Computed values

We ran HSE06 (partly with r2SCAN force constants) + T-matrix and Boltzmann transport on As on the Zn site (As_Zn) in ZnInGaO4 (R3m) (ordered model, charge +1, no free-carrier scattering, 1e20 defects/cm³, averaged over directions) (remark: the same calculation in r2SCAN missed its lab check on dopants that give free carriers; the defect's scattering is probably a little low; the real, disordered material conducts heat much less well; probably a little high, from the phonon mesh) and found that its relative decrease in lattice thermal conductivity κ_L at 300 K is 34 % and its 1/κ_defective − 1/κ_pristine at 300 K is 21 m K/kW.
We ran r2SCAN + T-matrix and Boltzmann transport on Sc on the Mg site (Sc_Mg) in MgO (Fm-3m) (charge +1, no free-carrier scattering, 1e20 defects/cm³) (remark: this method missed its lab check on dopants that give free carriers; the defect's scattering is probably a little low) and found that its relative decrease in lattice thermal conductivity κ_L at 300 K is 9.8 % and its 1/κ_defective − 1/κ_pristine at 300 K is 2.0 m K/kW.
We ran PBEsol (partly with r2SCAN force constants) + T-matrix and Boltzmann transport on a Ni interstitial defect (Ni_i) in diamond-cubic Ge (neutral, 1e20 defects/cm³) (remark: the same calculation in r2SCAN missed its lab check; the host's gap nearly or wholly closes in this functional; rough, as an atom is too loosely held to be harmonic; sensitive to a small gap between the defect's levels) and found that its relative decrease in lattice thermal conductivity κ_L at 300 K is 30 % and its 1/κ_defective − 1/κ_pristine at 300 K is 8.5 m K/kW.
We ran PBEsol (partly with r2SCAN force constants) + T-matrix and Boltzmann transport on Cl on the As site (Cl_As) in zincblende InAs (F-43m) (charge +2, no free-carrier scattering, 1e20 defects/cm³) (remark: the same calculation in r2SCAN missed its lab check on dopants that give free carriers; the defect's scattering is probably a little low; the host's gap nearly or wholly closes in this functional) and found that its relative decrease in lattice thermal conductivity κ_L at 300 K is 50 % and its 1/κ_defective − 1/κ_pristine at 300 K is 48 m K/kW.